Calculated properties

According to ωB97M-V//r²SCAN+rVV10, the ligand transfer F* + HCl → Cl* + HF, which hands Cl to a top Hf atom (originally bonded to 6 F) on amorphous HfF4 (1.39 nm² cell) (remark: not checked against measurements; one site of one small amorphous model) has an energy of adsorption before the reaction step (negative if bound) of -0.51 eV, a reaction energy at infinite separation of both reactants and products of 0.17 eV, a reaction energy from the separated reactants to the adsorbed products, before desorption of -0.41 eV and a desorption energy of the product molecule of 0.58 eV.
According to ωB97M-V//r²SCAN+rVV10, the ligand transfer F* + TiCl4 → Cl* + TiFCl3, which hands Cl to a top Ga atom (originally bonded to 3 F and 2 O) on fluorinated β-Ga₂O₃(010), θ(F) = 11.6 nm⁻² (surface area of 1.37 nm² per cell) (remark: not checked against measurements; the surface is metastable, as it has a lower form) has an energy of adsorption before the reaction step (negative if bound) of -1.44 eV, a reaction energy at infinite separation of both reactants and products of -0.63 eV, a reaction energy from the separated reactants to the adsorbed products, before desorption of -1.89 eV and a desorption energy of the product molecule of 1.27 eV.
At the RPBE//r²SCAN+rVV10 level, the reaction SiCl4(g) → SiCl3* + Cl* (dissociative adsorption) at the two atoms of one dimer (bare Si and bare Si) on otherwise Cl-terminated Si(001)-(2×1) (in-plane supercell area of 2.36 nm²) (remark: not checked against measurements) shows an energy change on reactant adsorption (adsorbed minus separated) of 0.40 eV and a ΔE_rxn (separated reactants → product) of -0.62 eV.
At the RPBE//r²SCAN+rVV10 level, the etch step HF(g) → F (on 2 Cu) + H (on 2 Cu) (HF breaking its H-F bond) on clean Cu(100) slab (surface area of 1.01 nm² per cell) (remark: not checked against measurements) shows an energy of adsorption before the reaction step (negative if bound) of 0.03 eV and a ΔE from the separated reactants to the product of 0.05 eV.
According to rev-vdW-DF2//r²SCAN+rVV10, the etch step (*O)SiCl3 + HF(g) → *OH + SiCl3F(g) (HF breaking the last Si-O back bond; once the site has reacted with 1 HCl) on α-quartz SiO₂(0001) surface with 9.7 geminal OH groups per nm² (simulation cell of 1.44 nm²) (remark: not checked against measurements) has an energy change on adsorption of the intact reactant (negative if bound) of -0.42 eV, an energy of reaction for infinitely separated reactants and products of -0.54 eV, a reaction energy from separated reactants to adsorbed products of -0.96 eV and a desorption energy E_des of the volatile product of 0.42 eV.
At the rev-vdW-DF2//r²SCAN+rVV10 level, the reaction NH3 → NH2* + H* (dissociative adsorption) on bare (0001) surface of α-Al₂O₃ (A = 1.37 nm² per surface cell) (remark: not checked against measurements) shows an energy of adsorption before reaction, with negative values for bound states of -1.67 eV, a ΔE_rxn from the separated reactants to the product of -0.83 eV and a reaction energy relative to the separated reactants, product at the best site found of -1.07 eV.
According to rev-vdW-DF2//r²SCAN+rVV10, the etch step CH3F(g) → CH3 (on 1 O) + F (on 2 Hf) (CH3F breaking its C-F bond) on clean m-HfO₂(001) (surface area of 1.06 nm² per cell) (remark: not checked against measurements; the surface is metastable, as it has a lower form) has an energy of adsorption before the reaction step (negative if bound) of -0.73 eV and a ΔE from the separated reactants to the product of -2.43 eV.
According to rev-vdW-DF2//r²SCAN+rVV10, the reaction O-Sn(NMe2)3* + H2O → O-Sn(NMe2)2(OH)* + HNMe2 (co-reactant's ligand exchange; following O-H* + Sn(NMe2)4 → O-Sn(NMe2)3* + HNMe2; the grafted Sn is bonded to two O of the surface) on amorphous InGaZnO4 with 6.9 OH per nm² (1.16 nm² cell) (remark: not checked against measurements; one patch of a glass that a learned potential made) has an energy of adsorption before reaction, with negative values for bound states of -0.78 eV, an E_rxn (separated products vs. separated reactants) of -0.33 eV, a reaction energy ΔE, separated reactants → separated products, at the most favorable site found of -0.36 eV, a reaction energy from separated reactants to adsorbed products, before desorption of -1.28 eV and a desorption energy E_des (gaseous product) of 0.95 eV.
At the rev-vdW-DF2//r²SCAN+rVV10 level, the etch step Cl2(g) → Cl (on the site's neighbour Ge and the site's own Ge) + Cl (on the site's own Ge), with the surface's Ge-Ge parted (the first reaction of Cl2 near the Ge-Si back bond of (*Ge)(*Si)GeCl2; once the site has reacted with 1 Cl2) on (100)-oriented Si₀.₅Ge₀.₅ with a 2×1 surface whose dimer atoms each carry one Cl (at a site with one Ge that starts bonded to Cl at 2.18, Cl at 2.27, Si at 2.44 and Ge at 2.52 Å, 1.22 nm² cell) (remark: not checked against measurements; includes the strain of a crowded layer; one random arrangement of the alloy) shows an energy change on adsorption of the intact reactant (negative if bound) of -0.22 eV and a reaction energy ΔE_r (product relative to isolated reactants) of -1.69 eV.
According to RPBE//r²SCAN+rVV10, the reaction AsH3(g) → AsH2* + H* (dissociative adsorption) at the two atoms of one dimer (bare Si and bare Si) on clean 2×1-reconstructed Si(001) surface with one Sn atom at the nearest like surface site to which the reaction site is not bonded (A = 2.36 nm² per surface cell) (remark: not checked against measurements; the adsorbed state is at another site) has an energy of adsorption before reaction, with negative values for bound states of -0.41 eV.
According to ωB97M-V//r²SCAN+rVV10, the ligand transfer F* + AlCl(CH3)2 → CH3* + AlFCl(CH3), which hands CH3 to the added Al atom (originally bonded to 5 F; already with 2 CH3 in place of as many F) on defective α-AlF₃(01-12) surface with one AlF₃ added as an ad-unit (surface area of 1.92 nm² per cell) (remark: not checked against measurements) has an energy of adsorption before the reaction step (negative if bound) of -2.24 eV.
According to RPBE//r²SCAN+rVV10, the reaction PH3(g) → PH2* + H* (dissociative adsorption) at two atoms of one trimer (bare As and bare As) on GaAs (111)B (clean, 2x2 reconstruction) (A = 1.66 nm² per surface cell) (remark: not checked against measurements) has an energy of adsorption before reaction, with negative values for bound states of 0.19 eV and a ΔE_rxn from the separated reactants to the product of 0.53 eV.
According to r²SCAN+rVV10, the reaction N-H* + AlMe3 → N-AlMe2* + CH4 (first ligand exchange) on β-Si3N4(0001) with 6.0 NH2 and 6.0 NH per nm² (1.50 nm² cell) (remark: not checked against measurements) has an energy of adsorption before reaction, with negative values for bound states of -1.48 eV, an E_rxn (separated products vs. separated reactants) of -1.34 eV, a reaction energy ΔE, separated reactants → separated products, at the most favorable site found of -1.78 eV, a reaction energy from separated reactants to adsorbed products, before desorption of -1.51 eV and a desorption energy E_des (gaseous product) of 0.16 eV.
According to rev-vdW-DF2//r²SCAN+rVV10, the reaction SiH4(g) → SiH3* + H* (dissociative adsorption) at the two atoms of one dimer (bare Si and bare Si) on clean Si(001)-(2×1) with one subsurface C atom just below the reaction site (A = 2.36 nm² per surface cell) (remark: not checked against measurements) has an energy of adsorption before reaction, with negative values for bound states of -0.36 eV and a ΔE_rxn from the separated reactants to the product of -2.20 eV.
According to HSE06-D3(BJ)//r²SCAN+rVV10, the reaction Al(CH3)3(g) → Al(CH3)2* + CH3* (dissociative adsorption; Al(CH3)2 goes to the N atom and CH3 to the Al atom) at two bonded surface atoms (bare Al and bare N) on adsorbate-free AlN(11-20) (A = 1.07 nm² per surface cell) (remark: not checked against measurements) has an energy of adsorption before reaction, with negative values for bound states of -3.25 eV.
At the RPBE//r²SCAN+rVV10 level, the reaction Sb(CH3)3(g) → Sb(CH3)2* + CH3* (dissociative adsorption; Sb(CH3)2 goes to the In atom and CH3 to the P atom) at the two atoms of one dimer (bare In and bare P) on clean mixed-dimer InP(001)-(2×4) surface (A = 2.77 nm² per surface cell) (remark: not checked against measurements) shows an energy of adsorption before reaction, with negative values for bound states of -0.24 eV and a ΔE_rxn from the separated reactants to the product of -0.56 eV.
According to HSE06-D3(BJ)//r²SCAN+rVV10, the reaction BH3(g) → BH2* + H* (dissociative adsorption; BH2 goes to the Ge atom and H to the Si atom) at the two atoms of one dimer (bare Si and bare Ge) on clean Si₀.₇₅Ge₀.₂₅(001)-(2×1) strained to Si (−1.0%) (A = 2.36 nm² per surface cell) (remark: not checked against measurements; one random arrangement of the alloy) has an energy of adsorption before reaction, with negative values for bound states of -1.80 eV.
At the HSE06-D3(BJ)//r²SCAN+rVV10 level, the reaction SiMe3(NMe2) → SiMe3* + NMe2* (dissociative adsorption) on anatase-TiO₂ (101) surface without adsorbates (A = 1.16 nm² per surface cell) (remark: not checked against measurements) shows an energy of adsorption before reaction, with negative values for bound states of -1.38 eV and a ΔE_rxn from the separated reactants to the product of -1.44 eV.
At the rev-vdW-DF2//r²SCAN+rVV10 level, the reaction O2 → O* + O* (dissociative adsorption) on clean (0001) surface of Ru (A = 1.01 nm² per surface cell) (remark: not checked against measurements) shows an energy of adsorption before reaction, with negative values for bound states of -2.32 eV, a ΔE_rxn from the separated reactants to the product of -5.20 eV and a reaction energy relative to the separated reactants, product at the best site found of -5.80 eV.
At the HSE06-D3(BJ)//r²SCAN+rVV10 with a ωB97M-V cluster correction level, the reaction SiHCl3(g) → SiCl3* + H* (dissociative adsorption) at two bonded surface atoms (bare Ge and bare Ge) on otherwise H-saturated Ge(110) (A = 1.36 nm² per surface cell) (remark: not checked against measurements) shows an energy of adsorption before reaction, with negative values for bound states of -0.51 eV and a ΔE_rxn from the separated reactants to the product of -1.73 eV.
According to r²SCAN+rVV10, the ligand transfer O* + PCl3 → O-PCl2* + Cl*, which hands Cl to a top Mo atom (originally bonded to 6 O) on bare α-MoO3(010) (1.29 nm² cell) (remark: not checked against measurements; an electron probably moves on adsorption; the adsorbed molecule has all but reacted; the slab may be too thin; the surface has already gained unpaired spins) has an energy of adsorption before the reaction step (negative if bound) of -1.30 eV.
At the r²SCAN+rVV10 level, the reaction H(g) + H* → H2(g) (abstraction by a radical) at a surface N adatom on N-adatom 2×2 surface of GaN(0001), covered with H (A = 1.05 nm² per surface cell) (remark: not checked against measurements) shows an energy of adsorption before reaction, with negative values for bound states of -0.05 eV, an E_rxn (separated products vs. separated reactants) of 0.18 eV, a reaction energy from separated reactants to adsorbed products, before desorption of 0.13 eV and a desorption energy E_des (gaseous product) of 0.05 eV.
At the HSE06-D3(BJ)//r²SCAN+rVV10 level, the reaction H(g) + CH3* → CH2* + H2(g) (abstraction by a radical) at a surface C atom on otherwise hydrogen-terminated diamond(111) (with an H-terminated C neighbour, 0.88 nm² supercell) (remark: not checked against measurements) shows an energy of adsorption before reaction, with negative values for bound states of -0.03 eV, an E_rxn (separated products vs. separated reactants) of -0.13 eV, a reaction energy from separated reactants to adsorbed products, before desorption of -0.19 eV and a desorption energy E_des (gaseous product) of 0.06 eV.